crystal & space group & case & theory & calculated Eg^dir [eV] \\
\hline
aluminum trichloride (AlCl3) & R-3 & at 3 GPa & DFT-LDA & 5.315 \\